First-principles data

gas-phase dissociative electron attachment e⁻ + Ta(NtBu)Br → TaBr⁻ + NtBu by r2SCAN-D4//ωB97X-D3(BJ) (remark: not checked against measurements; a ground state's spin is unsure) -> E$_{th}$ (thermochemical, 0 K) 4.77 eV